First-principles data

When ZrSi₅N₈ (R-3m) is calculated with SevenNet-l3i5+D3(BJ) (machine-learned potential), the formation energy is -1.04 eV per atom.